With r2SCAN+rVV10, we obtain for amorphous Si60Mg40 oxide (remark: a learned potential made the glass) a vibrational specific heat (harmonic, T = 500 K) of 1.01 J/g·K and a vibrational specific heat (harmonic, T = 600 K) of 1.07 J/g·K. With DFT (r2SCAN), we obtain for amorphous Co-Fe-B alloy (19 at.% Fe and 17 at.% B, balance Co) (remark: a learned potential made the glass; some cells are partly ordered; this method failed its lab check) a vibrational thermal conductivity at 300 K of 0.97 W m⁻¹ K⁻¹. Calculations on amorphous aluminum hafnium scandium oxide (Al0.5Hf0.29Sc0.21O1.645) with r2SCAN+rVV10 (remark: a learned potential made the glass) yield a k_min(300 K) in the Cahill-Pohl model of 1.1 W m⁻¹ K⁻¹, a Cahill-Pohl lower limit to the thermal conductivity at high T of 1.4 W m⁻¹ K⁻¹, a longitudinal sound velocity of 6.08 km s⁻¹ and a shear wave speed of 3.21 km s⁻¹. With r2SCAN+rVV10, we obtain for amorphous indium zinc zirconium oxide (In0.55Zn0.24Zr0.21O1.485) (remark: a learned potential made the glass) a clamped-ion relative permittivity of 4.40 and a static permittivity ε_s of 18.3. With r2SCAN with HSE06's shift, we obtain for amorphous titanium niobium tungsten oxide (Ti0.54Nb0.26W0.2O2.33) (remark: a learned potential made the glass) a theoretical band gap energy by the Tauc method of 4.062 eV and a n at 633 nm of 2.212. Calculations on a-Sb6TeSe3 with r2SCAN+rVV10 (remark: a learned potential made the glass; its conductivities tend to be high) yield a k_min(300 K) in the Cahill-Pohl model of 0.29 W m⁻¹ K⁻¹, a Cahill-Pohl lower limit to the thermal conductivity at high T of 0.29 W m⁻¹ K⁻¹, a longitudinal sound velocity of 2.47 km s⁻¹ and a shear wave speed of 1.36 km s⁻¹. Calculations on Mn_Si in a-HfSiO4 (arithmetic mean over sites) with hybrid DFT (HSE06) (remark: this method missed its lab check; a learned potential made the glass) yield a +1 → 0 charge transition level above the valence band top, atoms fixed in the relaxed structure of charge state +1 of 2.81 eV, a +1 → 0 charge transition level below the conduction band bottom, atoms fixed in the relaxed structure of charge state +1 of 3.12 eV, a 0 → -1 charge transition level above the valence band top, atoms fixed in the relaxed structure of charge state 0 of 3.88 eV, a 0 → -1 charge transition level below the conduction band bottom, atoms fixed in the relaxed structure of charge state 0 of 2.06 eV, a -1 → 0 charge transition level above the valence band top, atoms fixed in the relaxed structure of charge state -1 of 0.70 eV and a -1 → 0 charge transition level below the conduction band bottom, atoms fixed in the relaxed structure of charge state -1 of 5.24 eV. Calculations on amorphous yttrium silicon boron aluminum oxide (Y0.35Si0.3B0.2Al0.15O1.65) with r2SCAN+rVV10 (remark: a learned potential made the glass; this method failed its lab check; its conductivities tend to be low) yield an Allen–Feldman κ at 600 K of 0.855 W m⁻¹ K⁻¹. With r2SCAN+rVV10, we obtain for a-Se-Ge-Si (39 at.% Ge and 17 at.% Si, balance Se) (remark: a learned potential made the glass) an average Born effective charge of Ge of 1.03 e, an average Born effective charge of Se of -1.65 e and an average Born effective charge of Si of 1.89 e. With r2SCAN+rVV10, we obtain for amorphous lanthanum zirconium oxide (La0.58Zr0.42O1.71) (remark: a learned potential made the glass; this method failed its lab check; its conductivities tend to be low) an Allen–Feldman thermal conductivity κ_AF at 300 K of 0.771 W m⁻¹ K⁻¹ and an α(300 K) of 0.346 mm²/s. Calculations on amorphous C95H5 at 3.084 g/cm³ with r2SCAN+rVV10 (remark: a learned potential made the glass; the glass is under strong stress; this method failed its lab check; its conductivities tend to be low) yield an Allen–Feldman thermal conductivity κ_AF at 300 K of 2.32 W m⁻¹ K⁻¹ and an α(300 K) of 1.17 mm²/s. Calculations on amorphous Ge23Te77 with r2SCAN+rVV10 (remark: a learned potential made the glass; this method failed its lab check; its conductivities tend to be low) yield an Allen–Feldman κ at 600 K of 0.125 W m⁻¹ K⁻¹. Calculations on a-Se-Sb-Te (5 at.% Sb and 5 at.% Te, balance Se) with r2SCAN+rVV10 (remark: a learned potential made the glass) yield a dens. of 4.450 g cm⁻³, a Young's modulus of 14.020 GPa, a CN_avg of 2.080, an average bond distance of 2.430 Å and an energy of formation of 0.067 eV atom⁻¹. With r2SCAN+D3, we obtain for a-As-Se-Ge (44 at.% Se and 5 at.% Ge, balance As) (remark: a learned potential made the glass) a theoretical electronic gap not counting tail states of 1.536 eV. With r2SCAN+rVV10, we obtain for amorphous titanium niobium bismuth silicon oxide (Ti0.58Nb0.23Bi0.14Si0.05O2.045) (remark: a learned potential made the glass) a clamped-ion relative permittivity of 5.25 and a static permittivity ε_s of 33.4. With DFT (r2SCAN), we obtain for a-Si17.6B15.5Al8.8O30.8N27.3 (remark: a learned potential made the glass) an ε(0) of 6.026.